Simulation summary

compound	space group	case	functional	remark	result
LiBaAs	P-6m2	point defect Y_Ba, 1-in-8 replacement	TASK	-	total magnetization of the cell 1 μB; maximum atom-resolved spin moment 0.031 μB
TaNiGe	Pnma	(001) facet, 7.1-Å-thick slab	HSEsol	-	work function Φ 4.41 eV
Sr2Zn3O5	-	(010) film, about 8 Å thick (on the ordered crystal's own axes)	HSE06	-	valence band maximum below the vacuum level 5.20 eV
Ti2RhC	R-3m	-	r²SCAN	-	ΔEf -0.84 eV atom⁻¹
Zn3Ga5	R-3m	point defect Ag_Zn, 1-in-12 replacement	LDA	doubtful	density of states within about 0.4 eV of the Fermi energy 0.370 states/eV per atom
Ti7Al	Fm-3m	point defect Vac_Al⁰, in the aluminum-rich limit, using a cell of 32 atoms	r²SCAN	-	E_form 3.68 eV
MgHg4STe4	Imm2	(100) facet, 9.1-Å-thick slab	r²SCAN+D4+SOC	doubtful: it includes the strain energy of another functional's geometry	surface energy per unit area 0.29 J m⁻²
SrCu2O3	Cmmm	point defect Ca_Cu, 1-in-12 replacement	HSE06	-	density of states within about 0.4 eV of the Fermi energy 0.229 states/eV per atom
Sc3SeS2	Immm	(001) facet, 22.2-Å-thick slab	LDA (VWN)	-	density of states within about 0.2 eV of the Fermi energy 0.650 states/eV per atom
TaIrRh	P63/mmc	(10-10) surface, 3.8 Å film	PBEsol	-	density of states within about 0.2 eV of the Fermi energy 0.794 states/eV per atom
Ta3Al	Cmcm	-	optB88-vdW	-	density of states within about 0.2 eV of the Fermi energy 0.509 states/eV per atom
CoIn2	Fddd	(010) facet, 9.4-Å-thick slab	PET-OMat-S (machine-learned potential)	-	surface energy per unit area 0.74 J m⁻²
HfTi2NbN4	Cmmm	point defect B_N (next to 2 Hf, 2 Nb and 2 Ti), 1-in-16 replacement	PET-OMAD-S (machine-learned potential)	-	ΔE_sub 2.16 eV
Ti4CoGe3	I4/mcm	(101) facet, 4.4-Å-thick slab	r²SCAN+rVV10	doubtful: it includes the strain energy of another functional's geometry	surface energy per unit area 1.96 J m⁻²
Ba5V5O14	P-3m1	point defect F_O (2-fold site), 1-in-14 replacement	r²SCAN+rVV10	-	density of states within about 0.4 eV of the Fermi energy 0.303 states/eV per atom; spin polarization near EF 97.92 %; total magnetization of the cell 8 μB; maximum atom-resolved spin moment 1.761 μB
Fe2CoNi2	R-3m	-	r²SCAN	-	magnetic moment per atom 1.76 μ_B/atom